Simulation summary

Task: estimate the r²SCAN result for the (100) surface plane of NaOsO3 (P2_1/m, No. 11).
Answer: γ_surf 0.62 J/m^2

Q: What does r²SCAN give for the (010) surface plane of BaTiN2 (Pbca, No. 61)?
A: The γ_surf is 1.39 J/m^2.

Task: estimate the r²SCAN result for the (101) surface plane of La2Si (I4/mcm, No. 140).
Answer: γ_surf 0.80 J/m^2

Task: estimate the r²SCAN result for the (0001) surface plane of CsYSc2Te4 (R-3m, No. 166).
Answer: γ_surf 0.34 J/m^2

Q: What does r²SCAN give for the (130) surface plane of BeGaSiN3 (C222, No. 21)?
A: The γ_surf is 2.58 J/m^2.

Task: estimate the r²SCAN result for the (11-1) surface plane of Li2GdSiN3 (C2/m, No. 12).
Answer: γ_surf 0.82 J/m^2

Q: What does r²SCAN+rVV10 give for the (11-3) surface plane of rubidium tetrachloroaurate(III) (C2/c, No. 15)?
A: The γ_surf is 0.22 J/m^2.

Task: estimate the r²SCAN+rVV10 result for the (11-1) surface plane of Co2ZnGa4Ge (P2, No. 3) (ISPIN = 1).
Answer: γ_surf 1.26 J/m^2

Q: What does r²SCAN give for the (001) surface plane of Ta2Ga3Ge (Amm2, No. 38)?
A: The γ_surf is 1.55 J/m^2.

Task: estimate the GGA-PBEsol result for the (201) surface of Al4GeP3 (P-4m2).
Answer: γ_surf 0.89 J/m^2

Task: estimate the r²SCAN result for the (11-24) surface of BiAlTeO6 (P-31c).
Answer: γ_surf 1.00 J/m^2

Task: estimate the GGA-PBEsol result for the (001) surface plane of Pt6Al3Ge2Si (P2_1, No. 4).
Answer: γ_surf 1.61 J/m^2

Task: estimate the r²SCAN result for the (01-12) surface plane of CaAl2C2 (P-3m1, No. 164).
Answer: γ_surf 1.57 J/m^2

Task: estimate the r²SCAN+rVV10 result for the (0001) surface plane of Mg3Si2Se6 (P-31c, No. 163).
Answer: γ_surf 0.55 J/m^2

Task: estimate the r²SCAN result for the (001) surface plane of Rb2Cu2ThS4 (C2/m, No. 12).
Answer: γ_surf 0.29 J/m^2

Task: estimate the r²SCAN result for the (001) surface plane of Ag2BiBrF4 (C2/m, No. 12).
Answer: γ_surf 0.42 J/m^2

Q: What does r²SCAN+rVV10 give for the (105) surface plane of AcCuSb2 (I4/mmm, No. 139)?
A: The γ_surf is 0.89 J/m^2.

Task: estimate the r²SCAN+D4 result for the (10-14) surface plane of AlMo3Si2ON8H3 (P3m1, No. 156) (remark: may be polar).
Answer: γ_surf 2.88 J/m^2

Task: estimate the r²SCAN result for the (20-21) surface plane of Sc2Ni12Ge7 (P-6, No. 174) (ISPIN = 1).
Answer: γ_surf 1.67 J/m^2

Task: estimate the r²SCAN result for the (110) surface of Ta7SnO (I-4m2).
Answer: γ_surf 2.12 J/m^2

Q: What does r²SCAN give for the (101) surface plane of SrZn2Si2 (I4/mmm, No. 139)?
A: The γ_surf is 0.93 J/m^2.

Q: What does r²SCAN give for the (111) surface plane of ordered Sn0.75Ge0.25O2 (P2_1/c, No. 14)?
A: The γ_surf is 1.23 J/m^2.

Q: What does r²SCAN give for the (10-12) surface plane of Nb14CrB30 (P6/mmm, No. 191)?
A: The γ_surf is 2.52 J/m^2.

Q: What does r²SCAN give for the (001) surface plane of GdAl (Pbcm, No. 57)?
A: The γ_surf is 1.13 J/m^2.

Q: What does r²SCAN give for the (105) surface plane of SmTc2Si2 (I4/mmm, No. 139)?
A: The γ_surf is 1.80 J/m^2.

Task: estimate the r²SCAN result for the (1-10) surface plane of Li7AlNb2O10 (P1, No. 1).
Answer: γ_surf 0.84 J/m^2

Q: What does r²SCAN+rVV10 give for the (10-11) surface plane of Cs2Cu3Au3S4 (P-3m1, No. 164) (remark: may be polar)?
A: The γ_surf is 0.53 J/m^2.

Task: estimate the r²SCAN result for the (001) surface plane of RbTlGaAlS4 (C2/c, No. 15).
Answer: γ_surf 0.18 J/m^2

Task: estimate the r²SCAN result for the (0001) surface plane of ZnGa3Ge2As3Te (P-3m1, No. 164).
Answer: γ_surf 0.07 J/m^2

Q: What does r²SCAN+rVV10 give for the (211) surface plane of Ba2BiAlO6 (Fm-3m, No. 225)?
A: The γ_surf is 1.24 J/m^2.

Task: estimate the r²SCAN+rVV10 result for the (103) surface plane of chalcopyrite BeSiSb2 (remark: may be polar).
Answer: γ_surf 1.05 J/m^2

Q: What does r²SCAN give for the (11-1) surface of Dy10TiSi9O34 (Cm) (remark: may be polar)?
A: The γ_surf is 1.51 J/m^2.